DFT results

| Crystal | Space group | Method | Remark | Result |
|---|---|---|---|---|
| Ba3SrMg2As4 | Cm, No. 8 | GGA-PBEsol | doubtful | ε∞ (isotropic average) 9.460; n_avg (long-wavelength limit, mean over directions) 3.076 |
| Zn7Rh2 | P-31m | optB88-vdW | - | density of states N(E) averaged over approximately EF ± 0.2 eV 0.602 states/eV per atom |